{"formula": "Al(CH3)2Cl2 adsorbed on the Al/Ir termination of IrAl(110)", "xc": "rev-vdW-DF2", "remark": "some starts fell apart, so it may be short-lived", "shortest interfacial Al–Ir bond, adsorbate Al to surface Ir [Å]": 2.54, "minimum Al(ads)-Al(surf) bond distance [Å]": 2.90, "shortest interfacial C–Ir bond, adsorbate C to surface Ir [Å]": 2.25, "shortest interfacial C–Al bond, adsorbate C to surface Al [Å]": 2.46, "shortest interfacial Cl–Ir bond, adsorbate Cl to surface Ir [Å]": 2.51, "longest Al-C bond length in the adsorbate [Å]": 2.47}